{"compound": "lisiguangite (BiCuPtS3)", "method": "r²SCAN", "density [g/cm³]": 7.72, "energy above competing phases [meV/atom]": -44, "cohesive energy [eV/atom]": 3.92}
{"compound": "Ta2GeC", "space_group": "P63/mmc", "system": "(10-10) surface", "method": "r²SCAN", "surface energy [J/m²]": 1.99}
{"compound": "chalcopyrite CdSiSb2 (110)", "method": "r2SCAN+rVV10", "ionization energy [eV]": 4.93}
{"compound": "berthierite (FeSb2S4)", "method": "r²SCAN", "shear modulus [GPa]": 22, "Young's modulus [GPa]": 53}
{"compound": "K4IrO4", "space_group": "#12", "method": "r²SCAN", "formation energy [eV per atom]": -1.40}
{"compound": "Y5AlS4", "space_group": "#87", "method": "r²SCAN", "formation energy [eV per atom]": -1.88}
{"compound": "Al2GeTe", "space_group": "P-4m2", "method": "HSEsol, of the electrons alone, at long wavelengths", "birefringence": 0.030, "refractive index": 3.155}
{"compound": "Ti3MoC3", "space_group": "Cmcm", "method": "r²SCAN", "shear modulus [GPa]": 158, "Young's modulus [GPa]": 391}